Task: estimate the r²SCAN result for Cu7RuV8O32 (space group C2/m) (remark: the magnetic order is undecided).
Answer: net magnetic moment 0.10 μB per atom

Q: What does r²SCAN give for CaPdInPb (space group Cmc21, no. 36)?
A: The net magnetic moment is 0.00 μB per atom.

Q: What does r²SCAN give for 3R-copper indium oxide?
A: The net magnetic moment is 0.00 μB per atom.

Task: estimate the HSE result for yttrium monoarsenide (space group F-43m, no. 216).
Answer: net magnetic moment 0.00 μB per atom

Task: estimate the r²SCAN result for Ta7W6Bi2 (space group P4/mmm, no. 123).
Answer: net magnetic moment 0.00 μB per atom

Q: What does r²SCAN give for ThZr2N4 (space group Pnma)?
A: The net magnetic moment is 0.00 μB per atom.

Task: estimate the r²SCAN result for Na3CuCdMo3O12 (space group Ia-3, no. 206).
Answer: net magnetic moment 0.00 μB per atom

Task: estimate the GGA-PBEsol result for Y2BiTaO7 (space group C2221, no. 20).
Answer: net magnetic moment 0.00 μB per atom

Q: What does r²SCAN give for Ir3Sb2Te6 (space group R-3, no. 148)?
A: The net magnetic moment is 0.00 μB per atom.

Q: What does r²SCAN give for Ta2Ag2Al2C (space group R-3m, no. 166)?
A: The net magnetic moment is 0.00 μB per atom.

Task: estimate the r2SCAN+rVV10 result for CsSc3O5 (space group P-6m2).
Answer: net magnetic moment 0.00 μB per atom

Task: estimate the r²SCAN result for Mn2Pd5In (space group Pbam).
Answer: net magnetic moment 1.17 μB per atom

Q: What does r2SCANh give for Y8Al15TcN24 (space group P1)?
A: The net magnetic moment is 0.00 μB per atom.

Task: estimate the r²SCAN result for GaB26As27 (space group F-43m, no. 216).
Answer: net magnetic moment 0.00 μB per atom

Q: What does r²SCAN give for ZrTi4N5 (space group I4/m)?
A: The net magnetic moment is 0.00 μB per atom.

Q: What does r2SCAN+rVV10 give for SrSn3Se4 (space group Pm, no. 6)?
A: The net magnetic moment is 0.00 μB per atom.

Q: What does r²SCAN give for scandium monosilicate (space group Pnnm, no. 58)?
A: The net magnetic moment is 0.00 μB per atom.

Q: What does B3LYP give for NaCd11Zn11BO24 (space group P1)?
A: The net magnetic moment is 0.00 μB per atom.

Q: What does GGA-PBEsol give for Hf7SnB12Sb (space group P3m1, no. 156)?
A: The net magnetic moment is 0.00 μB per atom.

Q: What does r²SCAN give for La4Ni15Br (space group R-3m, no. 166) (remark: the magnetic order is undecided)?
A: The net magnetic moment is 0.00 μB per atom.

Task: estimate the r²SCAN result for AgInSiSe4 (space group I-4, no. 82).
Answer: net magnetic moment 0.00 μB per atom

Task: estimate the HSE06+D3 result for SrCa2Sn3Te6 (space group P-3m1, no. 164).
Answer: net magnetic moment 0.00 μB per atom

Task: estimate the r²SCAN result for ZnSi3C2N2 (space group P-4m2, no. 115).
Answer: net magnetic moment 0.00 μB per atom

Task: estimate the r²SCAN result for LaYN2 (space group Pna21, no. 33).
Answer: net magnetic moment 0.00 μB per atom

Q: What does r²SCAN give for Tl2Zn3Se4 (space group Ibam, no. 72)?
A: The net magnetic moment is 0.00 μB per atom.

Task: estimate the r²SCAN result for MgHfZr4N6 (space group Cmmm, no. 65).
Answer: net magnetic moment 0.00 μB per atom

Q: What does r²SCAN give for SrPd5Pt3TlSi8 (space group P1, no. 1)?
A: The net magnetic moment is 0.00 μB per atom.

Q: What does r²SCAN give for LiZnGeO2(BO3) (space group Pbam, no. 55)?
A: The net magnetic moment is 0.00 μB per atom.

Task: estimate the r2SCAN+rVV10 result for ReSeS (space group F-43m).
Answer: net magnetic moment 0.00 μB per atom

Q: What does r2SCANh give for BaRu2Al5 (space group C2/m, no. 12)?
A: The net magnetic moment is 0.00 μB per atom.

Q: What does r2SCAN+rVV10 give for Ca2HgSn (space group Fm-3m)?
A: The net magnetic moment is 0.00 μB per atom.

Q: What does r²SCAN give for Ca2ZnGa (space group P21/m, no. 11)?
A: The net magnetic moment is 0.00 μB per atom.